{"formula": "hcp iridium", "sg": "P63/mmc", "case": "neutral lattice vacancy, pure-element reservoirs, 36-atom supercell", "experiment": "Ir (Fm-3m): vacancy formation energy 1.97 eV", "xc": "GFN1-xTB (tight binding)", "formation energy [eV]": -0.31}
{"formula": "ordered MgS0.5Se0.5", "sg": "I-4m2", "case": "neutral vacant sulfur site, pure-element reservoirs, 32-atom supercell", "xc": "r²SCAN", "remark": "doubtful: it includes the strain energy of another functional's geometry", "formation energy [eV]": 4.99}
{"formula": "HfZrTi2O8", "sg": "C222", "case": "neutral Ti vacancy, 36-atom cell, from the pure elements", "xc": "WC", "remark": "doubtful: it includes the strain energy of another functional's geometry", "formation energy [eV]": 12.72}
{"formula": "ordered Mg0.5Cd0.5Te", "sg": "R3m", "case": "neutral antisite cadmium on the tellurium sublattice (next to 3 Cd and 1 Mg), biaxially strained by -2% in the (0001) plane ({111} in cubic notation), cell of 28 atoms, elemental reference states", "xc": "PET-OMat-S (machine-learned potential)", "formation energy [eV]": 2.78}
{"formula": "Zr2SiGeO8", "sg": "I-4", "case": "neutral vacant zirconium site (site 2 of 2), pure-element reservoirs, 24-atom supercell", "xc": "LDA", "remark": "doubtful: it includes the strain energy of another functional's geometry", "formation energy [eV]": 17.58}
{"formula": "Al12Mo", "sg": "Im-3", "case": "neutral boron in an interstitial position, 26-atom simulation cell, Mo-rich chemical potentials", "xc": "LDA", "remark": "doubtful: it includes the strain energy of another functional's geometry", "formation energy [eV]": 0.75}
{"formula": "dhcp aluminum", "case": "neutral lattice vacancy (site 1 of 2), pure-element reservoirs, 36-atom supercell", "xc": "LAK", "remark": "doubtful: it includes the strain energy of another functional's geometry", "formation energy [eV]": 0.89}
{"formula": "barium aluminum niobate", "sg": "P4/mmm", "case": "neutral vacant oxygen site (next to 1 Al and 1 Nb), pure-element reservoirs, 30-atom supercell", "xc": "PBEsol", "remark": "doubtful: it includes the strain energy of another functional's geometry", "formation energy [eV]": 5.22}
{"formula": "ordered Hf0.75Zr0.25Mo2", "sg": "R3m", "case": "neutral vacant hafnium site (next to 3 Hf, 12 Mo and 1 Zr), pure-element reservoirs, 36-atom supercell", "xc": "r²SCAN", "remark": "doubtful: it includes the strain energy of another functional's geometry", "formation energy [eV]": 5.74}
{"formula": "Ga4TeSe2S", "sg": "P3m1", "case": "neutral antisite tellurium on the gallium sublattice (site 2 of 4), pure-element reservoirs, 32-atom supercell", "xc": "PET-OMat-S (machine-learned potential)", "remark": "doubtful: it includes the strain energy of another functional's geometry", "formation energy [eV]": 2.56}
{"formula": "GeSi5", "sg": "P2/m", "case": "neutral Si-on-Ge antisite, 24-atom cell, Si-rich", "xc": "PBE", "formation energy [eV]": 0.04}
{"formula": "half-Heusler YPdSb", "sg": "F-43m", "case": "neutral Pd interstitial, 24-atom cell, from the pure elements", "xc": "LDA", "remark": "doubtful: it includes the strain energy of another functional's geometry", "formation energy [eV]": 0.06}